Simulation summary

RuPdGeSi (Pmn21); PBEsol; calculated bandgap 0.00 eV
C8 Si1 Sn1 (P1, no. 1); GFN1-xTB (tight binding); calculated bandgap 0.00 eV
titanium dioxide-B, -2% [010] uniaxial strain; TPSS; calculated bandgap 2.95 eV; vs measured: TiO2 (TiO2 (B), C2/m): band gap 3.0 eV (n-type)
HZO (I4_1/a, no. 88), +3% equibiaxial strain in (001); rVV10; calculated bandgap 3.71 eV
As3 La1 O9 (C222_1, no. 20); r2SCAN; calculated bandgap 3.61 eV
C1 K6 Se1 (P-6m2, no. 187); PBE+D3; calculated bandgap 0.00 eV
Ba8 Bi4 H2 O1 (I4/mmm, no. 139); HSE03; calculated bandgap 0.87 eV
willemite-II silicon nitride, under an applied pressure of 6 GPa; PBE0@PBE; calculated bandgap 6.28 eV; vs measured: Si3N4 (amorphous) at ambient pressure: band gap 5.0 eV (approximate value)